First-principles data

crystal & system & functional & remark & log10 of the uptake rate on Cu(111) over that on SiO2 (150 °C) & log10 of the uptake rate on Cu(111) over that on SiO2 (250 °C) & log10 of the uptake rate on Cu(111) over that on SiO2 (350 °C) \\
\hline
pair of bare Cu(111) and, as its reference, amorphous SiO$_{2}$ with 4.1 OH/nm² & initial uptake of (cyclopentadienyl)tris(dimethylamido)hafnium after the inhibitor 1,3-dimethylimidazol-2-ylidene (100 Pa; a layer with a one-molecule gap in each cell wherever it stays, which leaves SiO2 with none), precursor at 10 Pa & transition-state theory on r2SCAN+rVV10 (no better than guessing on published processes) & this method missed its lab check on sticking probabilities; first steps on ideal surfaces, not a film's selectivity; one patch of a glass that a learned potential made; the slab has a lower form; this approach missed its lab check on selectivity; uptake on Cu(111) is rough; uptake on SiO2 may be too high & -13.7 & -12.3 & -11.3 \\